DFT results

compound, space group, theory, density of states within about 0.4 eV of the Fermi level [states/eV per atom]
VMo₃Ge₅Si₃, No. 6, r2SCAN+SOC, 0.258